crystal; case; functional; remark; result
interstitial Ga atom in the vicinity of the a-HfO2/a-In3GaZn2O8 interface; 7.0 Å into the amorphous In3GaZn2O8 from interface 2, bonded to 4 O at charge +3; HISS; "one site in one model; shallow levels aren't counted"; stable charge q between the valence and conduction band edges of a-In3GaZn2O8 3 e
H-transfer step from adsorbed PH2 to the Rh(100) surface, PH2* → PH* + H*; -; optB88-vdW//rev-vdW-DF2; "the same calculation in rev-vdW-DF2 missed its lab check; the saddle is mainly another motion than the bond's breaking"; ETS − EIS, with the adsorbed reactant as initial state 0.05 eV